According to HISS, the (11-20) surface of YNi4Ga2Al (space group R-3m) (10.0 Å film) has a density of states within about 0.2 eV of the Fermi level of 0.378 states/eV per atom. According to rev-vdW-DF2, iridium replacing platinum (Ir(Pt)) (site 4 of 4) in Sn2CuPt9 (space group P4/mmm) (1 out of 18) (remark: doubtful: it includes the strain energy of another functional's geometry) has a substitution energy of 0.71 eV. At the r2SCAN+D3(BJ)-ATM level, Zn2CuY3(101) (space group P4/mmm) (thickness t = 13.2 Å) shows a calculated band gap of 0.00 eV. According to DFT-PBEsol, mercury replacing gold (Hg(Au)) (10-fold site) in Au6Pd (space group P4/mmm) (1 out of 24) has a density of states within about 0.4 eV of the Fermi level of 0.304 states/eV per atom.